Formula & Space group & experiment & Functional & Result \\
\hline
ZnIr2Nb & I4/mmm & - & DFT (r2SCAN) & closest Ir–Zn contact distance 2.71 Å; closest Nb–Ir contact distance 2.71 Å \\
epsilon-GaTe & - & GaTe (monoclinic, C2/m): hole mass 1.34 m_e & r2SCAN+rVV10 & density of states effective mass for electrons 1.4 m_e; CB effective density of states at room temperature 4.2e+19 per cm³; E_CB2 − E_CB1 0.05 eV; effective mass of a hole (m*h) 0.28 m_e; hole DOS mass mdh 0.44 m_e; effective density of states in the valence band at room temperature 7.3e+18 per cm³ \\
Ga5MnU & P4/mmm & - & DFT (r2SCAN) & abs(m_spin) on U (SOC) 2.17 μB; abs(m_spin) on Mn (SOC) 3.09 μB \\
C30H40Br2O2S2 & P-1 & - & r2SCAN+rVV10 & average electron effective mass 2.50 m_e \\